r²SCAN and r²SCAN+rVV10 run on Ag2GeSe2S in Cmc2_1 finished: ε_s = 11.8
DFT (r2SCAN) run on powellite (calcium molybdenum oxide), absolute temperature 600 K finished: median heat-carrier MFP = 5.0 nm, κ-weighted median phonon speed = 2.8 km/s, median phonon lifetime (heat-carrying modes) = 1.7 ps
HSE06 + SOC run on chalcopyrite zinc germanium diarsenide in I-42d, negative charge carriers (e⁻) finished: Seebeck coefficient (1e+18 cm⁻³ doping, 900 K) = -462 μV/K, Seebeck coefficient (1e+19 cm⁻³ doping, 900 K) = -305 μV/K, Seebeck coefficient (1e+20 cm⁻³ doping, 900 K) = -199 μV/K
r²SCAN + SOC run on potassium aluminium tetrafluoride in P2_1/m, p-type transport (remark: The holes are so heavy that they may hop rather than move in bands, which the calculation assumes) finished: maximum PF/τ at 300 K = 16 ×10¹⁰ W/(m K² s), maximum PF/τ at 600 K = 16 ×10¹⁰ W/(m K² s), maximum PF/τ at 900 K = 16 ×10¹⁰ W/(m K² s)
DFT (r2SCAN) run on potassium pyrotellurite in P2_1/c, absolute temperature 300 K finished: a-axis phonon thermal conductivity κ_ph = 1.0 W/(m K), κ_lat (b axis) = 0.94 W/(m K), phonon thermal conductivity parallel to c = 1.4 W/(m K)
DFT (r2SCAN) run on lanthanum orthoborate in Pnma, absolute temperature 600 K finished: 50% quantile of the κ_L-weighted phonon frequency distribution = 67 cm^-1, 90% quantile of the κ_L-weighted phonon frequency distribution = 245 cm^-1
r²SCAN + SOC run on elemental silicon in Ia-3, negative charge carriers (e⁻) (remark: The undoped crystal's own electrons and holes change the coefficient by 10 μV/K or more up to 10²⁰ per cm³ at 300 K, up to 10²⁰ at 600 K and up to 10²⁰ at 900 K, and the second set's often at heavier doping and lower temperature too. Those values hang on the overlap, and on giving electrons and holes the same relaxation time. r2SCAN can close a real gap. HSE06 gives these bands no gap) finished: Seebeck coefficient (1e+18 cm⁻³ doping, 600 K) = -5 μV/K, Seebeck coefficient (1e+19 cm⁻³ doping, 600 K) = -10 μV/K, Seebeck coefficient (1e+20 cm⁻³ doping, 600 K) = -59 μV/K, Seebeck coefficient (1e+21 cm⁻³ doping, 600 K) = -122 μV/K
HSE06 + SOC run on Sr2GeSe4 in Ama2, negative charge carriers (e⁻) finished: maximum PF/τ at 300 K = 2.6 ×10¹⁰ W/(m K² s), maximum PF/τ at 600 K = 6.9 ×10¹⁰ W/(m K² s), maximum PF/τ at 900 K = 11 ×10¹⁰ W/(m K² s)